Simulation summary

According to r²SCAN, TiV₄Ru₅ in P4/mmm has a density of states at the Fermi energy of 0.90 per eV per atom.

At the r²SCAN level, Pd₃PtBi₄ in Cm shows an average Bader charge of Pd of -0.40 e, an average Bader charge of Pt of -0.75 e and an average Bader charge of Bi of 0.49 e.

At the r2SCAN+U level, TlPbCeBr₆ in P-31c shows a Vzz at the Tl nucleus of 1.10 ×10²¹ V/m², a Tl quadrupolar asymmetry parameter ηQ of 0.00, a Vzz at the Pb nucleus of 2.47 ×10²¹ V/m², a Pb quadrupolar asymmetry parameter ηQ of 0.00, a Vzz at the Br nucleus of -11.0 ×10²¹ V/m² and a Br quadrupolar asymmetry parameter ηQ of 0.58.

According to r²SCAN, Y₂MgSnO₆ in R3 has a second-order elastic constant C11 of 274 GPa, a second-order elastic constant C12 of 131 GPa, a second-order elastic constant C13 of 72.7 GPa, a second-order elastic constant C33 of 158 GPa, a second-order elastic constant C44 of 70.4 GPa and a second-order elastic constant C14 of 6.5 GPa.

According to r²SCAN, Hf₃CuAu₂Zn₃ in P-62m has a computed band gap with SOC of 0.00 eV.

According to HSE06, Y6IrBr10 in P-1 has a computed VBM–CBM gap of 0.48 eV.

At the r²SCAN level, Ni3P in P42/n shows a Vzz at the P nucleus of -0.78 ×10²¹ V/m² and a P quadrupolar asymmetry parameter ηQ of 0.85.

At the r²SCAN level, Li₃Mn₂TaS₆ in C2/m shows a V/N of 17.1 Å^3/atom.

According to r²SCAN, Ti₂TaRh₅ in Pbam has a per-atom electron population of the occupied Ti(3d) states of 2.7, an EF-referenced center of mass of the occupied Ti 3d partial DOS of -2.86 eV, a per-atom electron population of the occupied Ta(5d) states of 3.7, an EF-referenced center of mass of the occupied Ta 5d partial DOS of -3.84 eV, a per-atom electron population of the occupied Rh(4d) states of 8.3 and an EF-referenced center of mass of the occupied Rh 4d partial DOS of -3.29 eV.

According to r2SCAN+rVV10, C₁₀H₈CoN₆O₄S₂ in P-1 has a K/G of 2.37, a speed of longitudinal sound waves of 4.02 km s⁻¹, a transverse sound velocity of 2.09 km s⁻¹, an average speed of sound of 2.34 km s⁻¹, a Debye temperature θD of 315 K and an amorphous limit of the lattice thermal conductivity of 0.93 W/m-K.

According to r²SCAN, Y₃In₃Al in C2/m has a first-neighbor distance r(In–Al) of 2.74 Å, a smallest indium–indium separation d_min of 2.88 Å and a first-neighbor distance r(Y–In) of 3.15 Å.

As measured, CaCr2O4 (phase not stated) has a density of 4.8 g/cm³ (pycnometry). At the r2SCAN+U level, CaCr₂O₄ in Pmmn shows an energy above the convex hull of 11 meV/atom and a density of 4.22 g/cc.

At the r2SCAN+rVV10 level, Ba3InP in C2/m shows an average QTAIM atomic volume of Ba of 34.7 Å^3, an average QTAIM atomic volume of In of 60.1 Å^3 and an average QTAIM atomic volume of P of 42.2 Å^3.

According to r²SCAN, Zr₂Ta₄Ga₃C₃ in C2/c has a per-atom electron population of the occupied Zr(4d) states of 3.0, an EF-referenced center of mass of the occupied Zr 4d partial DOS of -3.02 eV, a per-atom electron population of the occupied Ta(5d) states of 3.9, an EF-referenced center of mass of the occupied Ta 5d partial DOS of -3.52 eV, a per-atom electron population of the occupied Ga(4s) states of 1.1 and an EF-referenced center of mass of the occupied Ga 4s partial DOS of -6.81 eV.

According to r²SCAN, Ti₆CoAs₂ in P-62m has a d ln μ/d ln V of the magnetic moment μ of 7.91 and a B of 144 GPa.

At the r²SCAN level, YZrIr2Ga4 in Amm2 shows an average QTAIM atomic volume of Y of 14.3 Å^3, an average QTAIM atomic volume of Zr of 14.9 Å^3, an average QTAIM atomic volume of Ir of 23.6 Å^3 and an average QTAIM atomic volume of Ga of 15.6 Å^3.

At the r²SCAN level, Ba₂Mg₂Zn in C2/c shows a ħω_p of 1.99 eV, a root mean square (RMS) electron velocity on the Fermi surface of 2.61 ×10⁵ m/s, a figure of merit ρ0λ of 35.6 ×10⁻¹⁶ Ω m², a plasma frequency along the direction where it is lowest of 1.64 eV, a maximum plasma frequency of 2.52 eV and a resistivity–mean free path product along the best axis of 23.7 ×10⁻¹⁶ Ω m².

According to r²SCAN, Yb₂MgRuO₆ in R-3 has an electron effective mass mn* (density of states) of 26 m_e, a conduction-band effective DOS at 300 K of 3.4e+21 cm⁻³, a CB1–CB2 separation within the CBM spin channel of 0.16 eV, a hole effective mass of 37 m_e, a mdh* of 18 m_e and an effective density of states in the valence band at 300 K of 1.9e+21 cm⁻³.

According to r²SCAN, Y5Mo2C7 in Cmmm has a bulk modulus B0 of 149 GPa.

According to r2SCAN+rVV10, Cs₃GeS₃ in C2/m has an energy separation between the two highest valence bands of 0.40 eV.

At the r2SCAN+rVV10 level, 121Sb Mössbauer spectroscopy of BaLa₅Sb₆ in C2/m shows a ⟨δ⟩ relative to InSb of 0.82 mm/s.

According to r2SCAN+U+rVV10, CsAg₂MoBr₈ in P-1 has an average Bader charge of Cs of 0.87 e, an average Bader charge of Ag of 0.66 e, an average Bader charge of Mo of 1.54 e and an average Bader charge of Br of -0.46 e.

At the r²SCAN level, NbVCo in Imma shows a ΔHf of -0.11 eV atom⁻¹.

According to r²SCAN, FeIr2 in P-3m1 has a real part ε1 of the complex permittivity for 633 nm light of -18 and a dielectric loss factor ε″ at 633 nm wavelength of 29.

At the r2SCAN+rVV10 level, Cs2Rb2CdP2 in R-3m shows a ∂Eg/∂p of 104 meV/GPa, a computed ∂Eg/∂(ln V) of -1.65 eV, a computed derivative of the smallest direct gap with respect to ln V of -2.42 eV and a B of 15.8 GPa.

At the r²SCAN level, MgGaON in Pca2₁ shows an average QTAIM atomic volume of Mg of 5.1 Å^3, an average QTAIM atomic volume of Ga of 9.3 Å^3, an average QTAIM atomic volume of O of 16.9 Å^3 and an average QTAIM atomic volume of N of 15.5 Å^3.

According to r²SCAN, SrPu₂O₈ in C2/m has an electron effective mass mn* (density of states) of 16 m_e, a conduction-band effective DOS at 300 K of 1.6e+21 cm⁻³, a CB1–CB2 separation within the CBM spin channel of 0.08 eV, a hole effective mass of 9.3 m_e, a mdh* of 15 m_e and an effective density of states in the valence band at 300 K of 1.4e+21 cm⁻³.

At the r²SCAN level, Ta₂NbCo₉ in R-3m shows a V/N of 11.9 Å^3/atom.

At the r2SCAN+rVV10 level, HoYSe2Br2 in Pmm2 shows a hole effective mass along the a axis of 0.43 m_e and a hole eff. mass (b direction) of 0.69 m_e.

According to r2SCAN+rVV10 shifted to the HSE06 gap, C₁₈H₃₀N₄O₈S₂ in P-1 has an absorption threshold for vertical transitions at α = 1 μm⁻¹ of 4.33 eV, a computed onset energy in excess of the band gap Eg of 0.09 eV, an absorption threshold for vertical transitions at α = 10 μm⁻¹ of 4.53 eV, a direct absorption coefficient at 589 nm of 0.00 per μm and an ideal solar cell efficiency for a 0.5 μm thick absorber with direct absorption only of 0.0 %.

According to r2SCAN+U+rVV10 shifted to the HSE06 gap, Na₃Li₃MnI₈ in R-3m has an absorption threshold for vertical transitions at α = 1 μm⁻¹ of 4.56 eV, a computed onset energy in excess of the band gap Eg of 0.31 eV, an absorption threshold for vertical transitions at α = 10 μm⁻¹ of 5.20 eV, a direct absorption coefficient at 589 nm of 0.00 per μm and an ideal solar cell efficiency for a 0.5 μm thick absorber with direct absorption only of 0.0 %.

At the r²SCAN level, KYO₂ in R-3m shows an average Bader charge of K of 0.81 e, an average Bader charge of Y of 2.16 e and an average Bader charge of O of -1.48 e.